First-principles data

Si(110), with one H on each top Si atom, surface Si atom (bonded to 3 Si, and to O and Ru of the adsorbate; 2.0 Å below the adsorbate-free surface's top heavy atom) beside reacted RuO4 (split into HO3Ru (with H from the slab, on Si) and O (on Si)), coverage 0.80 per nm²; r2SCAN+rVV10 (remark: other products may be lower); min. Si-Si bond distance: 2.32 Å; max. Si-Si bond distance: 2.55 Å; d(Si–O_ads): 1.62 Å; d(Si–Ru_ads): 2.41 Å